First-principles data

crystal  space group  case  method  directionally averaged hole effective mass (harmonic mean) [mₑ]
tantalum niobium oxide Ta3NbO10  Pm, no. 6  biaxially strained by -1.2% in the (001) plane  PBE  1.941